Computed values

Pd8Au2Te in C2/m, (110) surface, 11.6 Å film / r2SCAN+SOC / density of states within about 0.2 eV of the Fermi level: 0.755 states/eV per atom
ZrRhZnIn (110) surface in F-43m, cubic, 6.9 Å film / GGA-PBEsol / density of states within about 0.2 eV of the Fermi level: 0.734 states/eV per atom
AgZnGa in I4mm, tetragonal / r²SCAN / density of states within about 0.2 eV of the Fermi level: 0.211 states/eV per atom / mean Fermi velocity: 13.30 10⁵ m/s
MgYAu2Zn2 in P-3m1, trigonal / r2SCAN+D3(BJ) / density of states within about 0.2 eV of the Fermi level: 0.426 states/eV per atom
Ta4Ga2C, (100) film, about 7 Å thick (on the ordered crystal's own axes) / HSE / density of states within about 0.2 eV of the Fermi level: 0.422 states/eV per atom
Ag5Al in Cmmm, (010) surface, 6.0 Å film / r²SCAN / density of states within about 0.2 eV of the Fermi level: 0.366 states/eV per atom
V3Mo2 in R-3m, (11-20) surface, 8.5 Å film / WC / density of states within about 0.2 eV of the Fermi level: 1.136 states/eV per atom
Hf5In in P-62m, (10-10) surface, 14.1 Å film / GGA-PBEsol / density of states within about 0.2 eV of the Fermi level: 1.137 states/eV per atom